Computed values

With DD-RSH-CAM with spin-orbit coupling, we obtain for LiSb3O8 (C2/c) an offset of the lowest direct gap above the band gap calculated with DD-RSH-CAM of 0.00 eV.
Calculations on Ba₂CdAs₂ (Cmc2₁, orthorhombic) with DD-RSH-CAM with spin-orbit coupling yield an offset of the lowest direct gap above the band gap calculated with DD-RSH-CAM of 0.00 eV.
With DD-RSH-CAM with spin-orbit coupling, we obtain for TlCaHfF₇ (Cmcm, orthorhombic) an offset of the lowest direct gap above the band gap calculated with DD-RSH-CAM of 0.05 eV.
With DD-RSH-CAM with spin-orbit coupling, we obtain for Ba3Ta2O8 (R-3m) an offset of the lowest direct gap above the band gap calculated with DD-RSH-CAM of 0.03 eV.
Calculations on ordered Mg₀.₅Hg₀.₅Te (R3m, rhombohedral) with DD-RSH-CAM with spin-orbit coupling yield an offset of the lowest direct gap above the band gap calculated with DD-RSH-CAM of 0.00 eV.
Calculations on Ga₂(SO₄)(TeO₃)(OH)₂ (P2₁/m, monoclinic) with DD-RSH-CAM with spin-orbit coupling yield an offset of the lowest direct gap above the band gap calculated with DD-RSH-CAM of 0.05 eV.
With DD-RSH-CAM with spin-orbit coupling, we obtain for Ba3Si4P6 (P21/m) an offset of the lowest direct gap above the band gap calculated with DD-RSH-CAM of 0.00 eV.
Calculations on SbSe₂ (C2/m, monoclinic) with DD-RSH-CAM with spin-orbit coupling yield an offset of the lowest direct gap above the band gap calculated with DD-RSH-CAM of 0.11 eV.
Calculations on Ca2ScGaO5 (Ima2) with DD-RSH-CAM with spin-orbit coupling yield an offset of the lowest direct gap above the band gap calculated with DD-RSH-CAM of 0.00 eV.
With DD-RSH-CAM with spin-orbit coupling, we obtain for rhombohedral barium titanium oxide (R3m, rhombohedral) an offset of the lowest direct gap above the band gap calculated with DD-RSH-CAM of 0.27 eV.
With DD-RSH-CAM, we obtain for chalcopyrite-type BeSiP₂ an offset of the lowest direct gap above the band gap calculated with DD-RSH-CAM of 0.00 eV.
With DD-RSH-CAM with spin-orbit coupling, we obtain for Rb₃GeTe₃ (C2/c, monoclinic) an offset of the lowest direct gap above the band gap calculated with DD-RSH-CAM of 0.02 eV.
Calculations on Ba₂Sc₂O₅ (Pbam, orthorhombic) with DD-RSH-CAM with spin-orbit coupling yield an offset of the lowest direct gap above the band gap calculated with DD-RSH-CAM of 0.14 eV.
Calculations on MgC20N2F28 (P-1) with DD-RSH-CAM yield an offset of the lowest direct gap above the band gap calculated with DD-RSH-CAM of 0.04 eV.
With DD-RSH-CAM, we obtain for Li₄C₃ (C2/m, monoclinic) an offset of the lowest direct gap above the band gap calculated with DD-RSH-CAM of 1.29 eV.
Calculations on inverse spinel magnesium orthostannate (Imma, orthorhombic) with DD-RSH-CAM with spin-orbit coupling yield an offset of the lowest direct gap above the band gap calculated with DD-RSH-CAM of 0.00 eV.